Calculated properties

We ran r2SCAN+rVV10 on the (001) surface of InSb2S4F (space group C2/m) (ending in S over In, from the bulk band edges) and found that its electron affinity is 4.50 eV. When the (0001) surface plane of rhombohedral Ga2SrSb2O7 (space group R32, no. 155) (terminated by a half-occupied layer of O over Sb, from the bulk band edges) is calculated with HSE06, the ionization energy is 7.10 eV. When an interstitial H atom in orthorhombic InBiS3 (space group Pnma, no. 62) (growth conditions giving the lowest defect formation energy) is calculated with r2SCAN+rVV10 with HSE06 band edges (remark: further charges may be stable), the formation energy with Fermi level in mid gap is 0.63 eV. We ran HSE06 on O vacancy in LuTaO4 (space group I41/a) and found that its transition level above valence band (+2/+1) is 3.66 eV, its transition level below conduction band (+2/+1) is 2.35 eV, its transition level above valence band (+1/0) is 4.18 eV and its transition level below conduction band (+1/0) is 1.82 eV. When the (100) surface plane of tetragonal CrScO4 (space group I41/amd, no. 141) (terminated by O over ScCrO2) is calculated with r²SCAN, the moment within spheres of topmost atoms (Cr) is 0.63 μB. When Fe and N on each other's sites in Fe3N (space group C2221) (charge: 0) is calculated with r²SCAN (remark: ends as another defect, in which an exchanged atom lies far from the site that it was given), the energy to exchange two nearby atoms is 3.80 eV. When Mg vacancy in Mg2CdZnS4 (space group I-42m) is calculated with r2SCAN with HSE06 band edges, the transition level above valence band (-1/-2) is 1.92 eV and the transition level below conduction band (-1/-2) is 1.54 eV. When Cs vacancy in Cs2RbInP2 (space group Ibam) (in the growth that favours it most) is calculated with r2SCAN+rVV10 with HSE06 band edges (remark: further charges may be stable), the formation energy with Fermi level in mid gap is 1.07 eV. We ran r2SCAN+rVV10 on the (10-11) surface plane of trigonal Bi2Mg3 (terminated by Mg over Bi) and found that its tensile surface stress averaged over directions is 0.8 N/m. When orthorhombic Ti5CN4 (space group Immm, no. 71) is calculated with r²SCAN, the nearest neighbours (Ti–N) is 2.11 Å and the nearest neighbours (Ti–C) is 2.12 Å. We ran r²SCAN on a disordered solid solution of (InxLu1−x)2O3 (x = 0.104) (space group Ia-3, no. 206) and found that its volume is 13.8 Å³ per atom. When Li substituting for Zn in tetragonal Zn5SeS4 (space group I-4m2, no. 119) (site 4e, (x, y, z) = (0, 0, 0.4), μ limit with the lowest defect E_form) is calculated with r2SCAN with HSE06 band edges, the formation energy with Fermi level in mid gap is -0.09 eV.